DFT results

compound  system  method  remark  In 3d XPS binding energy shift vs. the mean over In atoms in the defect-free film [eV]
amorphous InGaZnO4 with a low mass density of 4.75 g cm⁻³  In atom (with a share of the trapped electrons; neighbours O at 2.21, 2.24 and 2.26 Å; nearest metal Zn at 2.76 Å; 3.15 Å from the defect) at interstitial H (charge -1; as a hydroxyl; nearest metals In at 2.6 Å, Zn at 2.7 Å, In at 2.7 Å, Ga at 3.0 Å and Ga at 3.1 Å)  HSE06 ΔSCF on r²SCAN geometries  not checked against measurements; a learned potential made the glass; metals trap two of the electrons, and in HSE06 such forms are almost never as stable as charge +1; without the cell's charged background, about 0.2 eV higher per unit of positive charge  -0.02